First-principles data

MgTe2O5 (space group Pbcn) / PBE+D3 / electronic permittivity: 4.63